DFT results

Calculations on an extra zinc atom in a borosilicate glass with four B to 15 Si atoms (net charge +2, Fermi energy at midgap, cell average over ground-state sites) with PBEsol on r²SCAN geometries (remark: not checked against measurements; the glass is a bond-switching model) yield a solution energy relative to bulk Zn of 3.27 eV and a dissolution energy with respect to a free Zn atom of 1.69 eV.